Simulation summary

Task: estimate the DFT (r2SCAN) result for ordered Hf0.75Ti1.25N (space group #38) (remark: doubtful: it includes the strain energy of another functional's geometry).
Answer: energy of formation -1.44 eV per atom

Task: estimate the HSEsol result for the (010) face of ordered In0.5Sc0.25Al0.25N (space group #8) (5.2 Å slab).
Answer: electron affinity 3.61 eV